First-principles data

When IrPd3 (space group I4/mmm, No. 139) is calculated with HSE03, the density of states within about 0.2 eV of the Fermi level is 0.974 states/eV per atom and the mean Fermi velocity is 3.655 10⁵ m/s. We ran HSE06 on Y3Ru2Cd (space group P4/mmm, No. 123) and found that its density of states within about 0.2 eV of the Fermi level is 0.591 states/eV per atom.